crystal, space group, theory, remark, enthalpy of mixing ΔH_mix from the Pmm2 end members YHfZr2 and YHfTi2 [meV per atom]
monoclinic YHfZrTi, Cm, PW91, doubtful: it includes the strain energy of another functional's geometry, -1.131